DFT results

When LiNiI₄ (No. 10) is calculated with HSE06, the density of states N(E) averaged over approximately E_F ± 0.2 eV is 0.385 states/eV per atom, the spin polarisation in the vicinity of the Fermi level is 63.40 % and the max. atomic spin moment m_s is 1.391 μ_B.
We ran PBEsol on V2O (P-3m1) and found that its density of states N(E) averaged over approximately E_F ± 0.2 eV is 0.706 states/eV per atom and its average v_F is 2.461 10⁵ m/s.
We ran SCAN+rVV10 on Ti₂Rh₄Ni₂B (No. 139) (+2% strain applied along the [110] axis) and found that its density of states N(E) averaged over approximately E_F ± 0.2 eV is 0.648 states/eV per atom.
When Ca₄Pd₄AlCd (No. 47) is calculated with r²SCAN (remark: doubtful), the density of states N(E) averaged over approximately E_F ± 0.2 eV is 0.379 states/eV per atom.
We ran LDA on ZrTiPd2Si4 (Pm) (-0.75% biaxial strain in the (001) plane) and found that its density of states N(E) averaged over approximately E_F ± 0.2 eV is 0.433 states/eV per atom.
When NpSbTe (No. 129) is calculated with LDA, the density of states N(E) averaged over approximately E_F ± 0.2 eV is 2.843 states/eV per atom, the spin polarisation in the vicinity of the Fermi level is 89.92 % and the max. atomic spin moment m_s is 3.641 μ_B.
We ran r²SCAN on VNbWRu₃ (No. 99) (under biaxial strain of +1.6% in the (001) plane) and found that its density of states N(E) averaged over approximately E_F ± 0.2 eV is 0.866 states/eV per atom, its elastic strain energy is 7.532 meV per atom and its average in-plane stress (tensile positive) is 5.295 GPa.
When In₃Ga₂PSb₄ (No. 44) is calculated with r²SCAN, the density of states N(E) averaged over approximately E_F ± 0.2 eV is 0.018 states/eV per atom.
When SrCa₃Au₄ (No. 156) is calculated with HSE06, the density of states N(E) averaged over approximately E_F ± 0.2 eV is 0.423 states/eV per atom, the shear modulus (VRH average) is 8.40 GPa, the Young's modulus (Voigt–Reuss–Hill average) is 22.81 GPa, the stiffness matrix element C11 is 66.52 GPa, the stiffness matrix element C12 is 48.19 GPa and the stiffness matrix element C13 is 19.35 GPa.
We ran r²SCAN on Sc₄AgNi₂Cd (No. 166) (at the lattice parameters of Sc₄AgNi₂Zn) and found that its density of states N(E) averaged over approximately E_F ± 0.2 eV is 0.659 states/eV per atom, its shear modulus (VRH average) is 35.66 GPa, its Young's modulus (Voigt–Reuss–Hill average) is 97.16 GPa, its stiffness matrix element C11 is 167.7 GPa, its stiffness matrix element C12 is 96.15 GPa and its stiffness matrix element C13 is 90.31 GPa.
When CoNi (Pnma) is calculated with PBEsol, the density of states N(E) averaged over approximately E_F ± 0.2 eV is 1.026 states/eV per atom, the spin polarisation in the vicinity of the Fermi level is -70.68 % and the max. atomic spin moment m_s is 1.728 μ_B. Experiment gives CoNi (Fm-3m) an ordered moment of 1.8 μB (for Co, neutron diffraction).
We ran MS-B86bl on Co₄RhAl₅ (No. 123) (remark: doubtful) and found that its density of states N(E) averaged over approximately E_F ± 0.2 eV is 0.429 states/eV per atom.
When Ce₃Ni₂B₂N₃ (No. 139) (under biaxial strain of -0.5% in the (001) plane) is calculated with HISS, the density of states N(E) averaged over approximately E_F ± 0.2 eV is 0.481 states/eV per atom.
We ran SCAN on D022 VAl₃ (No. 139) and found that its density of states N(E) averaged over approximately E_F ± 0.2 eV is 0.206 states/eV per atom and its average v_F is 2.008 10⁵ m/s.
When B2 RhAl (No. 221) (under biaxial strain of +2% in the (110) plane) is calculated with TASK, the density of states N(E) averaged over approximately E_F ± 0.2 eV is 0.292 states/eV per atom and the average v_F is 5.778 10⁵ m/s.
We ran r²SCAN on L12 VRh₃ (under biaxial strain of +2.4% in the (111) plane) and found that its density of states N(E) averaged over approximately E_F ± 0.2 eV is 0.596 states/eV per atom, its average v_F is 4.847 10⁵ m/s, its elastic strain energy is 27.60 meV per atom and its average in-plane stress (tensile positive) is 12.99 GPa.
We ran r²SCAN on NiAs-type AlAs (P63/mmc) (+2% biaxial strain in the (0001) plane) and found that its density of states N(E) averaged over approximately E_F ± 0.2 eV is 0.123 states/eV per atom, its elastic strain energy is 8.208 meV per atom and its average in-plane stress (tensile positive) is 3.658 GPa.
When MnCoBi3 (Cmmm) is calculated with optPBE-vdW, the density of states N(E) averaged over approximately E_F ± 0.2 eV is 0.597 states/eV per atom, the spin polarisation in the vicinity of the Fermi level is -4.57 % and the max. atomic spin moment m_s is 3.663 μ_B.
We ran LDA on Sr₄Ga₃Si (No. 25) and found that its density of states N(E) averaged over approximately E_F ± 0.2 eV is 0.714 states/eV per atom.
We ran PBEsol on Ni₃Ag₂In (No. 5) and found that its density of states N(E) averaged over approximately E_F ± 0.2 eV is 0.799 states/eV per atom.
When MgIn₂ (No. 139) (+1.5% strain applied along the [110] axis) is calculated with LDA, the density of states N(E) averaged over approximately E_F ± 0.2 eV is 0.426 states/eV per atom, the average v_F is 11.24 10⁵ m/s, the elastic strain energy is -0.315 meV per atom and the σ (uniaxial, tension positive) is 0.125 GPa.
We ran PBEsol on Ti3Mo2Cu (P-3m1) and found that its density of states N(E) averaged over approximately E_F ± 0.2 eV is 0.967 states/eV per atom.
We ran WC on CaSc₂FeO₆ (No. 148) and found that its density of states N(E) averaged over approximately E_F ± 0.2 eV is 0.575 states/eV per atom, its spin polarisation in the vicinity of the Fermi level is -100 % and its max. atomic spin moment m_s is 1.706 μ_B.
We ran N12 on LiSr₂RuO₆ (No. 87) and found that its density of states N(E) averaged over approximately E_F ± 0.2 eV is 0.523 states/eV per atom, its spin polarisation in the vicinity of the Fermi level is 33.23 % and its max. atomic spin moment m_s is 0.336 μ_B.